{"formula": "Sn3SiGe5C9", "sg": "P31m", "case": "-1% biaxial strain in the (0001) plane", "xc": "PBEsol", "strain normal to the (0001) plane [%]": 0.313}
{"formula": "NaYPd10", "sg": "P6/mmm, No. 191", "case": "+1.6% uniaxial strain along [0001], other dimensions held", "xc": "PBEsol", "density of states within about 0.4 eV of the Fermi level [states/eV per atom]": 0.838, "energy relative to the unstrained cell [meV/atom]": 3.464, "uniaxial stress, positive in tension [GPa]": 4.021}
{"formula": "InLiO", "sg": "P4/mmm", "xc": "r²SCAN", "volume [Å³ per atom]": 13.4}
{"formula": "NiMn", "sg": "R-3m, No. 166", "case": "+3% biaxial strain in the (0001) plane", "xc": "PBE", "density of states within about 0.2 eV of the Fermi level [states/eV per atom]": 1.701, "mean Fermi velocity [10⁵ m/s]": 2.721}